Calculated properties

crystal; space group; case; theory; remark; result; observed
WO3; P2_1/c; vanadium replacing W; G0W0 from r²SCAN + r²SCAN relaxation energies; "less sure for a partly filled d or f shell; the host's gap is unsure; not converged with the cell's size; not checked against measurements"; trap level E_t − E_v (3+/2+) 0.84 eV; -
zincblende GaAs; -; point defect Au_Ga, lowest-energy configuration for each charge state; HSE; the spin is unsure; "trap level E_t − E_v (0/−) 0.38 eV; pressure coefficient of the (0/-1) charge transition level with respect to the valence band edge 0 meV/GPa; pressure derivative of the (0/-1) level depth below the conduction-band minimum 117 meV/GPa"; GaAs (F-43m): defect level above the valence band = 0.4 eV (for Au, acceptor, Hall effect)
Si2CN4; Aea2; point defect Pt_i; G0W0 from r²SCAN + r²SCAN relaxation energies; "a lower state may be missing; spin-orbit coupling matters here, and is left out; less sure for a partly filled d or f shell; a charge may not be stable; an unsure finite-size correction; the carriers may be the host's own; the host's gap may be too narrow; not converged with the cell's size; not checked against measurements"; trap level E_t − E_v (2−/3−) 6.36 eV; -
zircon-type ZrSiO4; -; point defect N_O, total magnetic moment 1 μB for q = +4 and 2 μB for q = +3; r²SCAN; "it has rearranged away from the named sites; the same atoms are lower as another defect; one charge is never the lowest (negative U); this method missed its lab check"; "trap level E_t − E_v (4+/3+) 2.11 eV; trap depth E_c − E_t (4+/3+) 3.13 eV"; -